Computed values

- InGaZnO4 (P2/m), substitutional tin impurity at the gallium site complexed with a substitutional magnesium impurity at the zinc site (SnGa–MgZn), Ga/Zn row ordering, q = +1: DFT-r2SCAN (remark: such values missed their lab check) initial-state O 1s binding-energy shift from the perfect crystal (one atom 1.0 Å from the defect's centre) 0.60 eV, initial-state O 1s binding-energy shift from the perfect crystal (mean over 2 atoms 2.6 Å from the defect's centre, the lower in value of 2 sorts there) 0.05 eV, initial-state O 1s binding-energy shift from the perfect crystal (mean over 2 atoms 2.6 Å from the defect's centre, the higher in value of 2 sorts there) 0.78 eV, initial-state O 1s binding-energy shift from the perfect crystal (one atom 2.7 Å from the defect's centre) 1.01 eV, initial-state O 1s binding-energy shift from the perfect crystal (one atom 2.8 Å from the defect's centre) 0.40 eV, initial-state O 1s binding-energy shift from the perfect crystal (one atom 3.5 Å from the defect's centre, the lower in value of 2 sorts there) -0.03 eV
- α-cristobalite SiO2 (101) with silanol number α_OH = 4.9 nm⁻² (single silanols), C atom (in C7H20HfN3; bonded to 3 H and N; one of 3 alike) of the adsorbed product of the step O-Hf(NEtMe)3* + MeNH2 → O-Hf(NHMe)(NEtMe)2* + HNEtMe (earlier: Hf(NEtMe)4 binds at O-H and loses NEtMe as HNEtMe), surface concentration Γ = 0.61 nm⁻²: PBEsol ΔSCF on r2SCAN+rVV10 geometries (remark: not checked against measurements; the product may have lower forms) core-level C 1s binding-energy shift (relative to C bonded to 3 H and N in gaseous MeNH2) -0.83 eV